trigonal Cd$_{3}$Mg$_{3}$S$_{2}$Se$_{4}$ [P3m1], neutral cadmium-on-magnesium antisite (next to 3 S and 1 Se), 36-atom cell, from the pure elements
functional: rMS-RPBEl
remark: doubtful: it includes the strain energy of another functional's geometry
formation enthalpy: 1.6 eV

orthorhombic AgF$_{8}$GaNi$_{2}$(1 0 0) slab [Cmmm], 10.0 Å film
functional: r2SCAN
CBM depth below vacuum: 5.5 eV

tetragonal Ag$_{2}$Al$_{2}$Sr(1 1 0) slab [P4/nmm], 4.4 Å film
functional: r2SCAN
theoretical bandgap: 0.0 eV

Ba10Sr5O14Br [C2]
functional: HSE06
theoretical largest gap near E$_{F}$: 3.521 eV
theoretical energy gap between occupied and unoccupied states: 0.000 eV

monoclinic BaCrO$_{4}$Sr(0 1 0) slab [P2$_{1}$/m], 11.5 Å film
functional: HSEsol
highest spin moment of any atom: 1.611 μB

rhombohedral Cl$_{6}$In$_{2}$KLa [R3], neutral hydrogen interstitial, 30-atom cell, from the pure elements
functional: SevenNet-l3i5 (machine-learned potential)
formation enthalpy: 0.8 eV

hexagonal IrLi$_{2}$Si$_{3}$ [P6$_{3}$/mmc]
functional: PBEsol
bulk modulus B$_{0}$: 121 GPa

cubic AuCaSnY [F-43m]
functional: PET-MAD-S 1.6 (machine-learned potential)
G$_{VRH}$: 31.29 GPa
Hill-averaged Young's modulus: 80.12 GPa
C$_{11}$: 110.3 GPa
C$_{12}$: 36.09 GPa
C$_{44}$: 27.92 GPa
isotropic Poisson ratio (VRH): 0.280

monoclinic AlLaO$_{8}$Ta$_{2}$ [Cm], neutral aluminum-on-tantalum antisite (site 2 of 2), 24-atom cell
functional: PBEsol
remark: doubtful
net spin magnetization integrated over the cell: 2 μB
highest spin moment of any atom: 0.884 μB

orthorhombic CoNi$_{3}$Si$_{7}$V [Amm2], antimony on the silicon site (site 3 of 5), 1 in 14
functional: r2SCAN
substitution energy E$_{sub}$: 1.9 eV

La2ZnSi [P21/m], (010) surface, 8.2 Å film
functional: r2SCAN
D(E) averaged from about 0.2 eV below to about 0.2 eV above E$_{F}$: 0.936 states/eV per atom

FeCo6Ni2, (001) film, about 10 Å thick (on the ordered crystal's own axes), with Mn for the outermost Co
functional: r2SCAN
net spin moment: 2.1 μ_B/atom